Simulation summary

Mg$_{3}$PtZn$_{2}$ (space group P4/mmm) was studied in r2SCAN+SOC, where its density of states within about 0.2 eV of the Fermi energy equals 0.266 states/eV per atom.
diplatinum silicide (space group Immm) (at the lattice parameters of Cu$_{2}$Si) was studied in r2SCAN, where its density of states within about 0.2 eV of the Fermi energy equals 0.519 states/eV per atom.